We ran HSE on Mg on Al's site next to Mg on Al's site in theta-Al2O3 (C2/m) (charge 0, spin 1, on the Al site with 6 O at a mean 1.93 Å and the Al site with 6 O at a mean 1.93 Å, about Ci symmetry, nucleus: O with 3 Al at 1.76 to 1.89 Å, 2.95 Å from the atom with the most spin, mean of 2 alike) and found that its isotropic ¹⁷O hyperfine coupling a is -2.50 MHz, its axial ¹⁷O hyperfine coupling b (A∥ = a + 2b) is -2.61 MHz, its quadrupole coupling eQVzz/h of ¹⁷O is 2.60 MHz, its field-gradient asymmetry η is 0.24, its net spin on the atom (in its Voronoi cell) is 0.028 electrons and its net s spin on the atom (in its PAW sphere) is 0.001 electrons.
We ran DD-PBE0 on HSE06 geometries on the Ba_{Hf}-N_{O} complex in monoclinic HfO2 (#14) (charge +2, spin 1/2, on the O site with 3 Hf at a mean 2.08 Å, about C1 symmetry, nucleus: O with 1 N at 1.34 Å, 2 Hf at 2.11 to 2.53 Å and 1 Ba at 2.46 Å, 1.34 Å from the atom with the most spin) and found that its isotropic ¹⁷O hyperfine coupling a is -12.6 MHz, its axial ¹⁷O hyperfine coupling b (A∥ = a + 2b) is -26.4 MHz, its quadrupole coupling eQVzz/h of ¹⁷O is -12.6 MHz and its net spin on the atom (in its Voronoi cell) is 0.140 electrons.